ωB97X-D3(BJ) run on product complex of the gas-phase protolysis Ru(Me-amd)2(CO)2 + HCOOH → Ru(Me-amd)(HCOO)(CO)2 + HMe-amd, singlet; HMe-amd: N,N'-dimethylacetamidine, Me-amd: N,N'-dimethylacetamidinate finished: H-N bond distance (bond that forms during the reaction) = 1.02 Å, hydrogen-nitrogen bond order from Mayer analysis for the bond that the reaction forms = 0.90